First-principles data

compound	space group	case	method	result
Ru₃P₂ (ruthenium phosphide)	#164	-	DFT (PBEsol)	near-Fermi-level density of states (DOS, window half-width ≈ 0.2 eV) 0.536 states/eV per atom; Voigt–Reuss–Hill shear modulus 97.85 GPa; E_Hill 259.5 GPa; second-order elastic constant C11 397.9 GPa; second-order elastic constant C12 225.7 GPa; second-order elastic constant C13 183.1 GPa
ordered Sn₀.₁₂₅Si₀.₈₇₅	#121	lattice fixed to that of GeSi₇	HSE06 hybrid DFT	computed band gap 0.89 eV
YNi₂Zn₃ intermetallic	#191	-	DFT (PBEsol)	atomic volume 14.8 Å^3/atom
Mn6N	P-31m	-	DFT (PBEsol)	atomic volume 9.7 Å^3/atom
ordered Mg₀.₂₅Cd₀.₇₅S₀.₇₅Se₀.₂₅	#8	-	r2SCAN meta-GGA	computed band gap 1.73 eV
ordered Hf₀.₅Zr₀.₅SnO₄	#71	-	HSE06 hybrid DFT	computed band gap 4.00 eV
Mg₂PdAl intermetallic	#194	-	DFT (PBEsol)	E_form -0.50 eV atom⁻¹
Ga₂Al₂B₃As₇	#119	-	r2SCAN meta-GGA	atomic volume 18.7 Å^3/atom
AgAl₃Bi₂Te₂ (silver aluminum bismuth telluride)	#115	-	r2SCAN meta-GGA	lowest Γ-point phonon frequency excluding acoustic modes (imaginary reported as negative) 32.38 cm-1; mean κ_lat (T = 300 K) 3.821 W m⁻¹ K⁻¹; lattice thermal conductivity perpendicular to the c axis at 300 K 4.708 W m⁻¹ K⁻¹; average lattice thermal conductivity of the isotopically pure crystal at 300 K 3.842 W m⁻¹ K⁻¹
WAl intermetallic	#123	lattice fixed to that of TiAl	HSE06 hybrid DFT	near-Fermi-level density of states (DOS, window half-width ≈ 0.2 eV) 0.595 states/eV per atom; average band velocity magnitude at E_F 7.157 10⁵ m/s
Ag₂In intermetallic	#71	-	optPBE-vdW	near-Fermi-level density of states (DOS, window half-width ≈ 0.2 eV) 0.301 states/eV per atom
Sr2RuHgO6	C2/m	on the lattice of Sr2RuZnO6	PBEsol+DMFT	largest screened d-shell local moment in the paramagnetic phase 1.743 Bohr magnetons; instantaneous d-shell moment (maximum over sites) 2.260 Bohr magnetons